r2SCAN+SOC predicts that conduction electrons in laurionite-type barium chloride hydroxide has a highest power factor normalised by the relaxation time at 300 K of 5.0 ×10¹⁰ W/(m K² s), a highest power factor normalised by the relaxation time at 600 K of 16 ×10¹⁰ W/(m K² s) and a highest power factor normalised by the relaxation time at 900 K of 31 ×10¹⁰ W/(m K² s). r2SCAN predicts that orthorhombic Al2Cs2Si3O10 (Fdd2) has an index of refraction for a-polarized light of 1.542, a refractive index for light polarized along the b axis of 1.543 and a refractive index for light polarized along the c axis of 1.560. r2SCAN predicts that triclinic Cs2U3O14Te2 (P-1) has a clamped-ion dielectric permittivity ε(∞) of 3.47, an optical index n of 1.86, a birefringence Δn of 0.321, an electronic zero-frequency reflectivity R(0) of 0.091, an electronic contribution to the polarizability of 44.7 Å³ per formula unit and a highest infrared-active longitudinal optical mode frequency of 909 cm⁻¹. r2SCAN+rVV10 and r2SCAN predicts that monoclinic elemental phosphorus (P) (Pm) has a mean longitudinal optical phonon energy of 35 meV. r2SCAN+rVV10 predicts that triclinic ZnC6H2O4N2·2H2O (P-1) has a c_v at 298 K of 0.896 J/(g K). r2SCAN gives hexagonal bismuth orthophosphate (P3_121) a maximum thickness-shear-mode (TSM) coupling coefficient k² of 23.7 %, a largest effective e_31 of a substrate-clamped film of 1.93 C/m² and a maximum energy harvesting figure of merit of 17.9 GPa. HSE06+SOC gives holes in orthorhombic Y2LiNaF8 (Cmcm) a highest power factor normalised by the relaxation time at 300 K of 8.9 ×10¹⁰ W/(m K² s), a highest power factor normalised by the relaxation time at 600 K of 13 ×10¹⁰ W/(m K² s) and a highest power factor normalised by the relaxation time at 900 K of 13 ×10¹⁰ W/(m K² s). r2SCAN+rVV10 predicts that orthorhombic AlInBa2Te5 (Cmc2_1) has a vibrational Helmholtz free energy at 50 K of 19 meV per atom, a vibrational Helmholtz free energy at 100 K of 10 meV per atom, a vibrational Helmholtz free energy at 200 K of -20 meV per atom, a vibrational Helmholtz free energy at 298 K of -63 meV per atom, a vibrational Helmholtz free energy at 600 K of -237 meV per atom and a vibrational Helmholtz free energy at 1000 K of -527 meV per atom. r2SCAN+rVV10 predicts that WSeS (P-3m1) has an average phonon frequency of the W atoms of 172 cm⁻¹, an average phonon frequency of the Se atoms of 205 cm⁻¹ and an average phonon frequency of the S atoms of 331 cm⁻¹. r2SCAN and r2SCAN+rVV10 predicts that yellow-phase RbSnI3 (Pnma) has a highest infrared-active longitudinal optical mode frequency of 146 cm⁻¹. HSE06+SOC gives holes in rhombohedral Al2SnO7B2 (R32) (remark: The holes are so heavy that they may hop rather than move in bands, which the calculation assumes) a S (600 K, doping 1e+18 cm⁻³) of 827 uV/K, a S (600 K, doping 1e+19 cm⁻³) of 628 uV/K, a S (600 K, doping 1e+20 cm⁻³) of 430 uV/K and a S (600 K, doping 1e+21 cm⁻³) of 228 uV/K. r2SCAN+SOC predicts that holes in rosenhahnite (Ca3Si3O10H2) (remark: The holes are so heavy that they may hop rather than move in bands, which the calculation assumes) has a S (900 K, doping 1e+18 cm⁻³) of 771 uV/K, a S (900 K, doping 1e+19 cm⁻³) of 573 uV/K, a S (900 K, doping 1e+20 cm⁻³) of 375 uV/K and a S (900 K, doping 1e+21 cm⁻³) of 179 uV/K.